Simulation summary

[MS2] SnGe2STe2 [P-3m1]: density of states within about 0.2 eV of the Fermi energy = 0.033 states/eV per atom